Compound; Symmetry; System; Theory; Remark; Result
Ca2ZnSb2; Cmc21; -; r2SCAN and r2SCAN+rVV10; signs depend on the cell's orientation; "electronic term of the EO tensor element r33 4.18 pm/V; electronic term of the EO tensor element r13 1.07 pm/V; electronic term of the EO tensor element r51 1.12 pm/V; electronic term of the EO tensor element r23 0.11 pm/V; electronic term of the EO tensor element r42 0.12 pm/V"
Ba2SiS4; P21/m; free carriers (electrons); r2SCAN with spin–orbit coupling; -; "thermopower S with 1e+18 carriers/cm³ at 300 K -556 μV K⁻¹; thermopower S with 1e+19 carriers/cm³ at 300 K -360 μV K⁻¹; thermopower S with 1e+20 carriers/cm³ at 300 K -183 μV K⁻¹; thermopower S with 1e+21 carriers/cm³ at 300 K -58 μV K⁻¹"
ullmannite-type IrSbSe; -; at 600 K; r²SCAN; -; "third-order force as a percentage of the second-order force for classical thermal displacements 17; % of heat-carrying phonon scattering from 4ph processes 4; percentage of κ_lat carried by phonon coherences 1"
TiSnO4 (titanium tin oxide); Cm; -; r²SCAN; signs depend on the cell's orientation; "piezoelectric constant d11 -2.8 pC/N; piezoelectric constant d12 0.9 pC/N; piezoelectric constant d13 -0.1 pC/N; piezoelectric constant d15 3.0 pC/N; piezoelectric constant d24 0.5 pC/N; piezoelectric constant d26 -4.0 pC/N"
TbSnGe (terbium tin germanide); Cmcm; -; r²SCAN; -; "T_c (μ* = 0.10, no 4f moments) 1.3 K; T_c (μ* = 0.16, no 4f moments) 0.36 K"
YZn3P3 (yttrium zinc phosphide); P63/mmc; -; r²SCAN; has imaginary modes; "softest phonon mode frequency (negative if unstable) -14 1/cm; max. phonon frequency 387 1/cm; highest long-wavelength LO phonon frequency ω_LO 372 1/cm"
Ca4BiPO; I4mm; at 300 K; r²SCAN; -; "lattice thermal conductivity (k_L) 2.5 W/m-K; κ_lat without phonon-isotope scattering 2.5 W/m-K; polycrystalline lattice thermal conductivity (100 nm grain size) 1.7 W/m-K; lattice component of thermal diffusivity 1.6 mm²/s; heat capacity at constant volume (C_v) 1.56 MJ/(m³ K); anharmonic linewidth/frequency (heat-capacity-weighted, %) 4.5"
Pb5S2I6; C2/m; -; r2SCAN and r2SCAN+rVV10; -; low-frequency dielectric constant 23.9